DFT results

a single zinc adatom at the B-type step edge, with its triangular microfacet, on ruthenium (0001) was studied in GGA-PBEsol (remark: the same calculation in r2SCAN+rVV10 missed its lab check on metal adatoms), where its step-foot adsorption energy, E_ads = E(slab+atom) − E(slab) − E(atom) equals -2.496 eV.